Simulation summary

At the r2SCAN meta-GGA level, ruthenium (Ru) in Fm-3m, #225 (in tension along [211], other stresses relaxed) shows a small-strain Young's modulus of 508 GPa.

According to r2SCAN meta-GGA, AlP in F-43m (in tension along [100], other stresses relaxed) has a small-strain Young's modulus of 94 GPa.